OH-terminated amorphous SiO2 (4.1 OH nm⁻²), C atom (in C2H6Al; bonded to 3 H and Al; one of 2 alike) of reacted AlMe3 (split into C2H6Al (on O) and CH3 (on Si)), surface coverage 0.69 nm⁻² by HSE06 ΔSCF on r2SCAN+rVV10 geometries (remark: not checked against measurements; one small patch, and a learned potential made the glass; the surface is metastable, as it has a lower form; other products may be lower) -> C 1s core-electron binding energy shift (ΔCEBE) relative to C attached to 3 H and Al in an isolated Al(CH3)3 molecule -0.60 eV